Crystal & Space group & System & Method & Remark & Substitution energy [eV] \\
\hline
In6AlP6As & R3m & Sn substituting for In (site 1 of 6), 1 in 18 & HSE06 & doubtful & 1.60 \\
In5AlAs4Sb2 & P1 & Bi substituting for Sb (next to 1 Al and 3 In), 1 in 4 & LDA & doubtful: it includes the strain energy of another functional's geometry & 0.42 \\